Simulation summary

amorphous CaMgSi2O6, reaction Ca-O + HF → Ca-F + H-O of one molecule with one Ca-O bond, at one 2.45 Å bond picked for a low product, with the attacked Ca bonded to 5 O, and the leaving O to 1 Si, 1 Mg and 1 Ca at angles of 98° and 137° to the bond, in the product by r2SCAN+rVV10 (remark: a learned potential made the glass; other bonds change too; the molecule falls apart with no barrier) => internuclear distance r between the attacked calcium and the leaving oxygen 3.32 Å, Ca–F distance (attacked atom to the molecule's F) 2.22 Å, d(F_molecule–H_transferred) 2.90 Å, separation between the departing oxygen and the hydrogen being transferred 0.98 Å